Calculated properties

formula  symmetry  system  functional  remark  activation energy for Si-vacancy-mediated diffusion at equilibrium under Ti-rich conditions, referenced to the most stable site [eV]  activation energy for Si-vacancy-mediated diffusion at equilibrium under Si-rich conditions, referenced to the most stable site [eV]
orthorhombic titanium monosilicide (TiSi)  Pnma, No. 62  Zn impurity, chemical-potential range limited by precipitation of the pure elements or by vacancies forming spontaneously, without other compounds as competing phases  optB86b-vdW on r²SCAN geometries  the same calculation in r2SCAN missed its lab check  4.11  5.65